DFT results

r²SCAN run on CdZr₆N₄ (Cmcm, orthorhombic) finished: atomic volume = 14.8 Å³ per atom
r²SCAN run on Zr3Ge (P42/n), (001) surface finished: surface energy per unit area = 1.78 J/m²
r²SCAN run on YMgGe (P6̄2m, hexagonal) finished: atomic volume = 22.0 Å³ per atom
HSE run on Cd2SiS4 (I-4) finished: net magnetization = 0.00 μ_B/atom
HSE run on Ag2InBSe4 (I-4) finished: atomic volume = 23.5 Å³ per atom
r²SCAN, against HSE06's band edges run on KSi2P3 (C2/c), Zn on Si's site finished: acceptor level position above Ev = 1.01 eV, deepest defect level measured from the nearest band edge = 0.67 eV
derived from HSE06, and from the study of self-trapping (r²SCAN, with the carrier's self-interaction removed), with any spin-orbit correction run on Rb2SiS3 (C2/m) finished: computed band gap (including any spin-orbit correction) minus the self-trapped hole level depth = 2.56 eV
r²SCAN run on Ba7MnRu16O48 (P31m) finished: ρ_calc = 5.29 g/cm^3, decomposition energy (negative if stable) = 45 meV atom⁻¹, atomisation energy per atom = 5.13 eV/atom
r²SCAN run on Zr₂₆SnO₅₄ (R3̄m, rhombohedral) finished: ρ_calc = 6.22 g/cm^3, decomposition energy (negative if stable) = 66 meV atom⁻¹, atomisation energy per atom = 7.35 eV/atom
r²SCAN run on Ca₂PtN₂ (I4/mmm, tetragonal) finished: net magnetization = 0.00 μ_B/atom
r²SCAN run on MoZn₅ (Immm, orthorhombic) finished: atomic volume = 14.3 Å³ per atom
HSE run on Ba₇BiNb₄V₄O₂₄ (P1, triclinic) finished: largest atomic magnetic moment = 2.03 μ_B, saturation magnetic polarisation Js = 0.11 T, energy of the lowest non-ferromagnetic order relative to the ferromagnetic state = -15 meV per magnetic atom
r²SCAN+rVV10 run on CsNbN2 (Fd-3m) finished: ρ_calc = 4.83 g/cm^3, decomposition energy (negative if stable) = 15 meV atom⁻¹, atomisation energy per atom = 5.33 eV/atom
r²SCAN run on Au₂Al₂Sn (P3̄m1, trigonal) finished: E_form = -0.22 eV/atom
r²SCAN run on Sc3Se (Pnma), (021) surface finished: work function = 3.19 eV
r²SCAN run on Pd₅BiSe (P4/mmm, tetragonal) finished: bulk modulus B = 133 GPa